At the DFT (PBEsol) level, Al incorporated on the Ga sublattice (Al(Ga)) (site 2 of 3) in Mg2CuGa8 (Cmmm) (substitution level 1/24) shows a mean density of states in a window of roughly ±0.4 eV centred on E_F of 0.354 states/eV per atom. At the DFT (r2SCAN) level, the (11-20) surface of BaLaAu2Sn2 (P-3m1) (9.6 Å film) shows a surface energy per unit area of 0.81 J m⁻². According to DFT (r2SCAN), the La4ZnAl2(10-11) surface (R-3m) (4.5 Å slab) has a mean density of states in a window of roughly ±0.2 eV centred on E_F of 1.354 states/eV per atom. According to WC, Nb substituting for La in orthorhombic LaGaO3 (Pnma) (1 in 8) has a total spin magnetic moment of the cell of 2 μ_B and a largest on-site spin moment of 1.357 μ_B. At the DFT (LDA) level, the Fe2Pd3Au(110) surface (P4/mmm) (7.7 Å slab) shows a work function Φ of 4.95 eV. At the PBEsol+U level, CaCu3SiGe3O12 (R-3) shows a magnetic moment of 0.15 Bohr magnetons per atom. According to DFT (LDA), Cd2Sn4Zn2O7N (P1) (close pair) (remark: doubtful: it includes the strain energy of another functional's geometry) has an E_int of the pair (< 0 for attraction) of 0.624 eV. At the DFT (r2SCAN) level, Bi incorporated on the Te sublattice (Bi(Te)) in CdAlSbTe (R3m) (substitution level 1/7) (remark: doubtful) shows a total spin magnetic moment of the cell of 0.500 μ_B and a largest on-site spin moment of 0.106 μ_B.